Crystal & Case & Functional & Electric dipole moment [D] \\
\hline
gaseous PCl4 & name: phosphorus tetrachloride & ωB97M-V without VV10//ωB97X-D3(BJ) & 0.59 \\
gaseous AlMe2(iBu) & name: isobutyldimethylaluminium & ωB97M-V without VV10//ωB97X-D3(BJ) & 0.18 \\